DFT results

## orthorhombic Zn4CuPtCa (space group Cmmm)
DFT-r2SCAN results
crystallographic density D_x: 8.11 g/cm3
energy relative to the most stable decomposition products: 23 meV/atom
cohesive energy per atom: 2.93 eV per atom
density of states at the Fermi level: 0.28 per eV per atom

## trigonal Bi2Mg2Sr (space group P-3m1)
r²SCAN, harmonic results
minimum optical phonon frequency at q = 0 (r2SCAN, imaginary given as negative): 56 cm-1
frequency of the top phonon branch at Γ at the r2SCAN level, ignoring LO-TO splitting: 233 cm-1
softest cell-doubling zone-boundary phonon in r2SCAN (imaginary frequencies given as negative): 38 cm-1
wavenumber of the largest imaginary mode at the r²SCAN level (written as negative, 0 if absent): 0 cm-1
phonon cutoff frequency from r2SCAN: 263 cm-1
mean vibrational frequency from the r²SCAN functional: 129 cm-1

## rhombohedral ordered Hf0.8Zr0.2N (space group R-3m)
DFT-r2SCAN results
crystallographic density D_x: 12.42 g/cm3
cohesive energy per atom: 7.40 eV per atom
density of states at the Fermi level: 0.314 per eV per atom

## Li2C2O2N8·4H2O (space group P-1)
DD-r²SCANH results
DD-r2SCANH minimum direct gap minus fundamental gap: 0.27 eV